DFT results

ErAuAg (space group I4mm) by WC → net magnetization 0.84 μB/atom
CrPd<sub>12</sub> (space group Im-3) by PBEsol (remark: not the ground state) → net magnetization 0.06 μB/atom